Relaxed structures from a DFT study of Ca on Al's site next to Si on Al's site in Al2O3 (R-3c)

They can include metastable forms, forms that only their symmetry keeps from distorting, and reference structures, such as a clean host or a free molecule. Many lattices were held, and may come from another functional. Learned potentials proposed many of the starting structures, and made any amorphous part.

A supercell with the defect (74 Al, 1 Ca, 114 O and 1 Si atoms, charge -1, net moment 1 μB), relaxed in HSE06:
190
Lattice="4.7596 10.9917 -4.3321 7.1393 -9.6178 -4.3321 -11.8989 -1.374 -4.3321" pbc="T T T"
Al -0.01 0 -11.073
Al -0.011 -2.742 -10.583
Al -2.379 1.367 -10.595
Al 2.367 1.371 -10.578
O -0.909 -4.152 -9.781
O -3.097 -2.868 -9.761
O 1.648 -2.855 -9.751
O -0.73 -1.251 -9.762
O -3.313 -0.002 -9.768
O -0.715 1.286 -9.781
O -3.107 2.863 -9.755
O -3.105 -5.391 -9.746
O 4.025 -1.265 -9.748
O 1.453 -0.001 -9.746
O 6.208 0.002 -9.743
O 3.986 1.253 -9.696
O 1.644 2.849 -9.739
O -0.929 4.129 -9.747
O -3.123 5.38 -9.743
Al -4.755 -5.498 -8.9
Al 0.009 -5.499 -8.908
Al 2.38 -1.369 -8.899
Al 7.14 -1.362 -8.912
Al -4.763 2.749 -8.927
Al 4.771 2.737 -8.917
Al -0.006 2.751 -8.91
Al -2.411 6.875 -8.905
Al -2.381 -1.374 -8.847
Al -4.765 -0.006 -8.461
Al -4.767 -8.247 -8.421
Al -2.362 -4.123 -8.438
Al 2.389 -4.115 -8.421
Al -0.004 0.006 -8.438
Al 4.766 0.004 -8.417
Al 9.514 0 -8.423
Al -2.383 4.141 -8.435
Al 2.378 4.097 -8.419
Al -4.771 8.258 -8.416
O -1.567 -2.687 -7.675
O -3.919 -1.41 -7.678
O -1.649 -0.012 -7.681
O -3.847 -9.621 -7.587
O -6.411 -8.358 -7.585
O -1.691 -8.349 -7.577
O -4.041 -6.766 -7.578
O 0.732 -6.756 -7.59
O -6.221 -5.502 -7.587
O -1.458 -5.509 -7.584
O 3.311 -5.468 -7.565
O -4.032 -4.257 -7.593
O 0.744 -4.249 -7.589
O 5.501 -4.224 -7.581
O -6.427 -2.631 -7.59
O 3.126 -2.634 -7.591
O 7.871 -2.639 -7.575
O 0.948 -1.372 -7.596
O 5.685 -1.376 -7.584
O 10.45 -1.372 -7.583
O -6.426 -0.09 -7.601
O 3.119 -0.117 -7.57
O 7.868 -0.116 -7.585
O -4.044 1.517 -7.614
O 0.731 1.485 -7.577
O 5.488 1.492 -7.583
O 10.247 1.485 -7.592
O 3.302 2.747 -7.57
O 8.064 2.746 -7.582
O -6.223 2.764 -7.586
O -1.452 2.778 -7.594
O -4.039 4.037 -7.6
O 0.729 3.997 -7.572
O 5.486 4.013 -7.578
O -6.408 5.613 -7.589
O -1.659 5.61 -7.57
O 3.113 5.588 -7.578
O -3.842 6.883 -7.584
O -6.414 8.135 -7.583
O -1.661 8.142 -7.587
O -4.05 9.731 -7.568
O 0.922 6.809 -7.521
Al -4.762 -2.775 -6.77
Al 0.033 -2.754 -6.757
Al -7.16 1.394 -6.758
Al -2.38 1.416 -6.796
Al 7.142 1.371 -6.755
Al -7.139 -6.876 -6.746
Al -2.398 -6.867 -6.731
Al 2.38 -6.842 -6.705
Al 4.769 -2.743 -6.739
Al 9.523 -2.744 -6.741
Al 2.386 1.367 -6.741
Al -4.765 5.52 -6.739
Al -0.009 5.467 -6.716
Al 4.762 5.494 -6.74
Al -2.405 9.617 -6.705
Al 2.379 -9.617 -6.381
Al -0.008 -5.496 -6.261
Al 4.77 -5.494 -6.252
Al -7.169 -1.361 -6.295
Al 2.384 -1.386 -6.252
Al 7.151 -1.372 -6.258
Al -0.001 2.735 -6.257
Al -9.524 2.752 -6.252
Al -4.732 2.804 -6.297
Al 4.76 2.752 -6.268
Al -2.373 6.878 -6.257
Al 7.138 6.87 -6.259
Al -4.775 -5.484 -6.248
Al 2.371 6.855 -6.243
Ca -2.354 -1.381 -6.004
O -5.476 -1.41 -5.497
O 6.386 0.119 -5.455
O -5.693 1.392 -5.471
O 4.035 -9.743 -5.418
O 1.658 -8.126 -5.399
O 6.405 -8.138 -5.432
O -0.923 -6.879 -5.418
O 3.851 -6.832 -5.371
O -3.118 -5.65 -5.406
O 1.645 -5.611 -5.41
O 6.421 -5.609 -5.415
O -5.585 -4.024 -5.434
O -0.734 -4.011 -5.422
O 4.06 -4.012 -5.408
O -3.48 -2.994 -5.351
O 1.552 -2.816 -5.432
O -8.068 -2.725 -5.413
O 6.226 -2.744 -5.412
O -10.246 -1.476 -5.402
O -0.4 -1.511 -5.368
O 4.037 -1.487 -5.416
O -7.866 0.119 -5.412
O 1.692 0.129 -5.406
O -3.303 0.39 -5.419
O -10.442 1.37 -5.417
O -0.951 1.353 -5.427
O 3.845 1.385 -5.415
O -7.866 2.627 -5.413
O 1.647 2.635 -5.409
O 6.406 2.643 -5.427
O -3.098 2.736 -5.44
O -5.483 4.241 -5.423
O -0.719 4.232 -5.41
O 4.03 4.233 -5.412
O -3.304 5.52 -5.416
O 1.463 5.481 -5.393
O 6.213 5.496 -5.421
O -0.729 6.756 -5.407
O 4.034 6.756 -5.419
O 1.679 8.325 -5.373
O 6.418 8.354 -5.403
O 3.846 9.614 -5.421
Si -4.827 0.062 -4.814
Al 4.747 -8.252 -4.588
Al -2.382 -4.179 -4.55
Al 2.415 -4.148 -4.572
Al -9.527 0.001 -4.562
Al 0.049 0.017 -4.555
Al 4.763 0.001 -4.595
Al 2.381 4.119 -4.568
Al -2.373 4.16 -4.568
Al 4.761 8.244 -4.568
Al 2.378 -6.885 -4.089
Al 0.06 -2.747 -4.09
Al 4.762 -2.749 -4.093
Al -2.418 1.428 -4.07
Al 2.391 1.378 -4.101
Al 0.013 5.502 -4.081
Al 4.757 5.503 -4.095
Al -4.748 -2.808 -4.031
Al -7.18 1.372 -4.039
O -1.637 -2.868 -3.275
O -1.473 -0.022 -3.305
O 0.733 1.265 -3.252
O 3.101 2.862 -3.251
O 3.109 5.38 -3.251
O 3.106 -5.388 -3.245
O 0.934 -4.128 -3.242
O 3.122 -2.863 -3.234
O -3.992 -1.397 -3.159
O 0.762 -1.259 -3.194
O 3.301 0.006 -3.249
O -1.634 2.882 -3.25
O 0.926 4.12 -3.24
O -6.367 0.053 -3.113
O -3.963 1.365 -3.127
Al -2.367 -1.394 -2.386
Al 2.393 -1.378 -2.389
Al 0.003 2.749 -2.402
Al 0.009 -0.009 -1.923
